RuTiBaO6 [P312]
functional: r2SCAN
band-gap shift per unit pressure: 8.7 meV/GPa
calculated band gap volume deformation potential: -0.71 eV
calculated dE_g^dir/d ln V: -0.77 eV
logarithmic volume derivative of the magnetic moment: 0.16
bulk modulus of elasticity: 81.8 GPa

AgNiLa2C [P4/mmm]
functional: r2SCAN
width of the hyperbolic region: 0.00 eV
interband ε2 averaged over 800–2500 nm: 23

RhCo [P4/mmm]
functional: r2SCAN
elastic modulus c11: 371 GPa
elastic modulus c12: 94.0 GPa
elastic modulus c13: 202 GPa
elastic modulus c33: 283 GPa
elastic modulus c44: 147 GPa
elastic modulus c66: 74.1 GPa

CoRb2O3 [Cmce]
functional: r²SCAN+U
electron effective mass along [100]: 8.7 m_0